Simulation summary

1. Ba2YInO5 (Ima2): r2SCAN rigidity modulus 44 GPa, Young's modulus E 113 GPa
2. cobalt monogermanide (P6/mmm, hexagonal): r2SCAN rigidity modulus 105 GPa, Young's modulus E 264 GPa
3. Ga4Hf3O12 (C2/m, monoclinic): r2SCAN rigidity modulus 78 GPa, Young's modulus E 205 GPa
4. BiCdSbO6 (P312, trigonal): r2SCAN+rVV10 rigidity modulus 48 GPa, Young's modulus E 128 GPa
5. Cu2Hg3BeAl2Te8 (P-4, tetragonal): r2SCAN+rVV10 rigidity modulus 21 GPa, Young's modulus E 56 GPa
6. SrLa2Te4 (I-42d, tetragonal): r2SCAN+rVV10 rigidity modulus 27 GPa, Young's modulus E 69 GPa
7. Lu4Mn4B13C3 (Pm, monoclinic): r2SCAN rigidity modulus 192 GPa, Young's modulus E 443 GPa
8. BiNi5S4 (P4/mmm, tetragonal): r2SCAN+rVV10 rigidity modulus 51 GPa, Young's modulus E 134 GPa